Simulation summary

formula, space group, case, functional, remark, isotropic hyperfine parameter a(⁶⁹Ga) [MHz], "b(⁶⁹Ga) (axial hf term, A∥ = a + 2b) [MHz]"
hexagonal GaN, -, "manganese-aluminum pair (Mn(Ga)–Al(Ga)), charge 0, spin 2, about Cs symmetry, nucleus: Ga with 4 N at 1.94 to 1.97 Å, 3.15 Å from the atom with the most spin, mean of 2 alike", PBEsol on HSE06 geometries, the isotropic part lacks core polarization, 14.6, 0.84
zinc-blende GaAs, F-43m, "sulfur-gallium pair (S(As)–Ga(As)), charge 0, spin 1/2, about C1 symmetry, nucleus: Ga with 1 Ga at 2.43 Å and 3 As at 2.46 to 2.51 Å, 2.43 Å from the atom with the most spin", r2SCAN on HSE06 geometries, sensitive to the k-mesh; the isotropic part lacks core polarization; in a test radical the isotropic part was over 25% off the all-electron value, 164, 19.7
β-Ga2O3, C2/m, "silicon-magnesium pair (Si(Ga)–Mg(Ga)), charge +1, spin 1/2, on the Ga site with 4 O at a mean 1.84 Å and the Ga site with 6 O at a mean 2.00 Å, about C1 symmetry, nucleus: Ga with 4 O at 1.81 to 1.92 Å, 1.92 Å from the atom with the most spin", DD-PBE0 on HSE06 geometries, the isotropic part lacks core polarization, -75.8, 2.05